DFT results

an As vacancy with added S near the interface of Al2O3 on cation-terminated In0.5Ga0.5As(001), 2.0 Å into the In0.5Ga0.5As from interface 1, the upper cation-terminated (001) face of In0.5Ga0.5As against Al2O3; TASK (remark: one site in one model; one charge is only metastable; the same calculation in HSE06 missed its lab check); trap energy ET − EV for the +1/0 transition, with respect to the In0.5Ga0.5As valence band: 1.25 eV; trap energy ET − EV for the +1/-1 transition, with respect to the In0.5Ga0.5As valence band: 1.19 eV; trap energy ET − EV for the 0/-1 transition, with respect to the In0.5Ga0.5As valence band: 1.13 eV